## IrTe2 (P-3m1)
r²SCAN+rVV10 results
monolayer ionization potential: 5.13 eV
ΔE_vac across an isolated layer: 0.00 eV
computed band gap increase from bulk to freestanding monolayer: 0.00 eV
net sheet magnetisation of a free-standing layer: 0 μB per nm²
energy of exfoliation: 47.4 meV/Å^2

## InBi (P4/nmm)
r²SCAN+rVV10 results
monolayer ionization potential: 4.22 eV
ΔE_vac across an isolated layer: 0.00 eV
computed band gap increase from bulk to freestanding monolayer: 0.00 eV
net sheet magnetisation of a free-standing layer: 0 μB per nm²
energy of exfoliation: 33.1 meV/Å^2